DFT results

| compound | space group | case | functional | remark | result |
|---|---|---|---|---|---|
| Sc-doped wurtzite GaN with Sc on 41.7% of cation sites | - | unstressed, disorder represented by a single Ga28Sc20N48 quasirandom cell | hybrid DFT (HSE06) | - | lattice constant a 3.336 Å; lattice constant c 5.200 Å |
| decomposition of adsorbed SiHI3 to adsorbed SiHI2 and adsorbed I on the silicon-terminated (10-11) face of hexagonal MoSi2 | - | - | harmonic transition-state theory on RPBE//rev-vdW-DF2 | the surface itself rearranges; an adsorbate has partly split; the saddle is mainly another motion than the bond's breaking; further bonds break past the saddle | log10 of the backward rate constant in s⁻¹ (300 °C, per site at unit coverages) 2.3 |
| Si-terminated CoSi2(111) with subsurface interstitial B | - | 2.0 boron atoms per nm², in the most stable of the sites lying 2.58 to 5.16 Å under the surface | r2SCAN+rVV10 on rescaled rev-vdW-DF2 geometries | the same calculation in rev-vdW-DF2 missed its lab check on pure metals; the thin clean slab is slightly more stable with its upper planes slid | absorption energy (B taken from gaseous BH3 minus 3/2 H2, negative if exothermic) 1.14 eV; energy relative to B on the surface 1.36 eV |
| amorphous Ga2O3 containing an O_i defect | - | EF = Ec, μ = ½E(O2), O_a–O_b peroxo species when q = 0, r(O_a–Ga) = 1.88, 2.15 Å, r(O_b–Ga) = 1.98, 2.08 Å | HISS | a learned potential made the glass; not checked against measurements, and a related check on crystals missed; a single hole may be bound too weakly; one site in one model | formation energy (charge -1) -0.97 eV |
| Al/Sc-terminated Al3Sc(111) with one Sc atom 4.9 Å below the surface replaced by H | - | H sits at the side of the vacancy, whose formation is included | RPBE on rescaled rev-vdW-DF2 geometries | the same calculation in rev-vdW-DF2 missed its lab check on pure metals | substitution energy (H taken from gaseous ½ H2, Sc returned to solid Sc) 2.88 eV |
| a-SiO2 slab with 4.1 surface OH per nm² | - | reaction Ru(tmm)(CO)3 → Ru(tmm)(CO)2* + CO (Ru(tmm)(CO)3 = tricarbonyl(trimethylenemethane)ruthenium) at a full inhibitor layer of methanesulfonic acid (bound by MeSO3H + OH* → CH3SO3* + H2O; 3.4 per nm²), less one molecule per cell,, cell footprint 1.45 nm² | r2SCAN+rVV10 | one patch of a glass that a learned potential made; the slab has a lower form | reacting Ru-O distance at the transition state 3.35 Å; reacting Ru-C distance at the transition state 3.41 Å |
| diamond cubic Si | Fd-3m | interstitial Ta, charge +1, spin 1, about C3v symmetry, nucleus: Si with 4 Si at 2.33 to 2.44 Å and 1 Ta at 2.49 Å, 2.49 Å from the atom with the most spin, mean of 3 alike | hybrid DFT (HSE06) | the ground state is unsure; sensitive to the k-mesh; the isotropic part lacks core polarization | isotropic ²⁹Si hyperfine coupling a 11.2 MHz; axial ²⁹Si hyperfine coupling b (A∥ = a + 2b) 0.85 MHz |
| gas-phase reaction [ZnH(NEt2)]2 → 2 ZnH(NEt2) | - | - | a collision-limit estimate on ωB97M-V//PBE0-D3(BJ) | not checked against measurements; unsure, as CCSD(T) disagrees | log10 of an upper bound on the high-pressure rate constant in s⁻¹ (200 °C) 5.0; log10 of an upper bound on the high-pressure rate constant in s⁻¹ (300 °C) 7.5; log10 of an upper bound on the high-pressure rate constant in s⁻¹ (400 °C) 9.1 |
| gaseous Cr(OH)2 | - | name: dihydroxochromium | ωB97M-V//ωB97X-D3(BJ) | - | Cr 3d share of the orbital emptied by vertical ionization 53 %; Cr 4s share of the orbital emptied by vertical ionization 22 %; O 2p share of the orbital emptied by vertical ionization 20 %; share of the orbital emptied by vertical ionization that lies outside the free atoms' occupied shells 5 %; root-mean-square radius of the orbital emptied by vertical ionization 1.4 Å |
| aqueous conversion of [Ge(C6H6O7)(OH)2(H2O)] (trigonal bipyramidal, singlet, ligand bound by 1 alcohol O and 1 carboxyl O, protonated at carboxyl O ×2) to [Ge(C6H6O7)(OH)2] (tetrahedral, singlet, ligand bound by 1 alcohol O and 1 carboxyl O, protonated at carboxyl O ×2) | - | balanced by liquid water; ligand, in any protonation state: citrate | PBE0-D3(BJ)/SMD//B3LYP-D4 with no outer waters | not checked against measurements | standard Gibbs energy change at 25 °C 1.9 kJ/mol |
| oxygen vacancy (V_O) close to the interface of ZnO(11-20) with amorphous Al2O3 | - | 0.5 Å into the ZnO from interface 1, total charge 0, reaction: the O vacancy + H2 → 2 H on its cations | RPBE | one path at one site in one model; the H2 is bound to the site; not checked against measurements | forward barrier 0.81 eV; reverse barrier 1.38 eV; reaction energy (final less initial state) -0.57 eV |
| wurtzite GaN | P6_3mc, No. 186 | Fe-S pair (Fe_Ga–S_N), defect charge +1, point group C3v | HSE06 at r2SCAN's lattice | - | mean distance from S to 3 Ga neighbours (for the defect's S) 2.255 Å |
| NO adlayer on the N/Ti-terminated TiN(100) surface | - | 1.07 nm² of surface per periodic cell | r2SCAN+rVV10//rev-vdW-DF2 | not checked against measurements | mean adsorption energy per adsorbate (negative if bound) (16.8 per nm²) -1.27 eV |
| the gas-phase dissociation RuCp(SiH3)(CO) → RuCp(CO) + SiH3 | - | - | PBE0-D3(BJ)//ωB97X-D3(BJ) | not checked against measurements | bond dissociation energy at 0 K 3.40 eV |
| gaseous bis(bis(trimethylsilyl)amido)germanium (Ge(hmds)2) | - | Si atom (bonded to N and 3 C; one of 4 alike), isolated molecular species | r2SCAN on r2SCAN+rVV10 geometries | - | Bader charge of Si (ground state) 2.87 e; Bader charge of Si (with the core hole, counting its charge) 2.15 e |
| ZrO2(-111) (monoclinic, hydroxylated, bridging OH at 4.5 nm⁻²) | - | surface O atom (bonded to H and Zr; accepting an H bond from O; 0.8 Å above the adsorbate-free surface's top heavy atom) beside intact adsorbed EtOH, coverage 0.75 × 10¹⁴ cm⁻² | r2SCAN ΔSCF on r2SCAN+rVV10 geometries | its lab check passed, but had no case like this; a bond of the surface opens | core-level O 1s binding energy (from the vacuum level of the adsorbate-free surface, calibrated to one measured line) 535.81 eV; core-level O 1s binding-energy shift (relative to the substrate's own line) 1.15 eV; initial-state part of the O 1s shift (relative to the substrate's own line) -0.08 eV; final-state (screening) part of the O 1s shift (relative to the substrate's own line) 1.23 eV |
| SiH4_ads → SiH3_ads + H_ads on silicon-terminated tetragonal WSi2(112) | - | - | r2SCAN+rVV10//rev-vdW-DF2 | not checked against measurements | reaction energy (each species adsorbed separately) -1.36 eV |
| a-InGaZnO4 containing one V_O (cooling rate = 3 K/ps) | - | mean across sites, EF at CBM, reservoir ½O2 | hybrid DFT (HSE06) | a learned potential made the glass; not checked against measurements | formation energy (charge +2) 3.31 eV |
| the gas-phase dissociation Mo(NtBu)2(NMe2)2⁻ → Mo(NtBu)2(NMe2)⁻ + NMe2 | - | - | ωB97M-V//ωB97X-D3(BJ) | not checked against measurements | dissociation energy at 0 K 2.39 eV |
| the Σ97 (978)[11-2] symmetric tilt grain boundary in bcc W | - | - | RPBE | the same calculation in r2SCAN missed its lab check | grain boundary energy 2.434 J/m² |
| transition state of the gas-phase reaction CH3C(O)OH + Si(NH2)4 → NH3 + Si(NH2)3(OC(O)(CH3)) | - | singlet path; second reactant: a molecular model of an amino group; surface modeled: silicon nitride | ωB97X-D3(BJ) | - | H-O distance (breaking bond) 1.40 Å; H-O Mayer bond order (breaking bond) 0.37; Si-N distance (breaking bond) 1.85 Å; Si-N Mayer bond order (breaking bond) 0.82; H-N distance (forming bond) 1.14 Å; H-N Mayer bond order (forming bond) 0.71 |
| bare wurtzite ZnO(10-10) | - | ordered monolayer of the phosphonic acid C12H27O3P (R-PO(OH)2 → RPO3H* + H*, R = dodecyl, H* on a surface anion), 3.98 molecules per nm², 2 per cell | BEEF-vdW on rev-vdW-DF2 geometries | not checked against measurements; a proton has passed between the heads, so the equation gives their average form | reaction energy per molecule (from the uncoated surface and the gas, negative if favourable) -3.27 eV |
| amorphous indium gallium zinc oxide with an atomic ratio of In:Ga:Zn = 1:1:4 | - | O atom (bonded to 1 In and 2 Ga; 2.80 Å from the defect) at an O vacancy holding one H (charge -1; as H on metal; the missing O was bonded to 1 In, 1 Ga and 1 Zn; nearest metals Ga at 2.0 Å, In at 2.1 Å, Zn at 2.4 Å, In at 3.2 Å and Zn at 3.5 Å) | HSE06 on r2SCAN geometries | such values missed their lab check; a learned potential made the glass; it may ionize in a larger cell; metals trap two of the electrons, and in HSE06 such forms are almost never as stable as charge +1 | quadrupole coupling C_Q of ¹⁷O 5.69 MHz |
| first intermediate in the aqueous cleavage of the Si-Si bond of SiH2(OH)-SiF3 (a cluster model of silicon) by HF | - | 3 further explicit waters, etchant at 1 mol/L, associative path; at this point: adduct | B3LYP-D4/C-PCM | - | Si-Si distance (bond to the leaving group) 2.520 Å; Si-F distance (new bond) 1.720 Å; angle between the new bond and the bond to the leaving group 179 degrees |
| the gas-phase reaction NbCp(CO)4 → NbCp(CO)3 + CO | - | - | a collision-limit estimate on CCSD(T)//PBE0-D3(BJ) with Lindemann falloff | not checked against measurements; a ground state's spin is unsure; the products need a change of spin | log10 of an upper bound on the rate constant in s⁻¹ (300 °C, in 100 Pa of N2) 3.4 |
| gaseous Ta(NH2)4⁻ | - | singlet, anion of: tetraamidotantalum | PBE0-D3(BJ)//ωB97X-D3(BJ) | the ion is at best metastable | electronic energy of the triplet relative to the singlet 0.27 eV |
| Al(111) with 3.6 I per nm² on its terrace | - | etch step *AlI + *I → AlI2(g) (the Al is an adatom, and takes I from the terrace), 1.10 nm² cell | r2SCAN+rVV10 | not checked against measurements; another form of the site takes a further ligand with no barrier; other bonds change too; the open-shell product is less sure | reaction energy (to the separated products) 2.22 eV |
| Pt(CH3)2(CO)2 + BH3 → PtH(CH3)(CO)2 + BH2CH3 (gas-phase ligand exchange) | - | - | r2SCAN-D4//ωB97X-D3(BJ) | not checked against measurements | reaction enthalpy at 298 K -59.0 kJ/mol |
| a-GaZnO (Ga:Zn = 2:1) | - | Zn atom (bonded to 4 O; 4.00 Å from the defect) (the lower in shift of 2 such) at an O vacancy (charge 0; the missing O was bonded to 3 Ga; nearest metals Ga at 1.4 Å, Ga at 1.6 Å, Ga at 2.3 Å, Ga at 3.4 Å and Zn at 3.4 Å) | DFT (r2SCAN) | not checked against measurements; a learned potential made the glass; with the core hole its sign may differ | initial-state Zn 1s binding-energy shift (relative to its element's mean in the defect-free film) -0.09 eV; initial-state Zn 1s binding-energy shift (relative to the same atom without the defect) -0.07 eV |
| a-InZnO (In:Zn = 1:1) | - | O atom (bonded to 3 In and 1 Zn; 3.92 Å from the defect) at an O vacancy holding one H (charge -1; as H on metal; the missing O was bonded to 4 In; nearest metals In at 1.9 Å, In at 2.1 Å, In at 2.3 Å, In at 2.6 Å and Zn at 3.1 Å) | DFT (r2SCAN) | not checked against measurements; a learned potential made the glass; it may ionize in a larger cell; metals trap two of the electrons, and in HSE06 such forms are almost never as stable as charge +1; without the cell's charged background, about 0.2 eV higher per unit of positive charge; with the core hole its sign may differ | initial-state O 1s binding-energy shift (relative to its element's mean in the defect-free film) 0.14 eV; initial-state O 1s binding-energy shift (relative to the same atom without the defect) -0.35 eV |
| bare Mo(110) surface | - | surface Mo atom (bonded to 10 Mo, and to C and Co of the adsorbate; 0.1 Å above the adsorbate-free surface's top heavy atom; one of 2 alike) beside intact adsorbed CoCp(CO)2, coverage 0.89 × 10¹⁴ cm⁻² | RPBE ΔSCF on r2SCAN+rVV10 geometries | its lab check passed, but had no case like this | core-level Mo 3d5/2 binding energy (from the Fermi level, calibrated to one measured line) 227.84 eV; core-level Mo 3d5/2 binding-energy shift (relative to the substrate's own line) -0.05 eV |
| intact O2 molecule in the interstitial space of amorphous In–Ga–Zn oxide (In/Ga/Zn = 1/4/1) | - | adjacent to a void, where the charge 0 state is a triplet O2 molecule with no metal bound to either O | hybrid DFT (HSE06) | a learned potential made the glass; not checked against measurements, and a related check on crystals missed; one site in one model | effective correlation energy U 0.30 eV |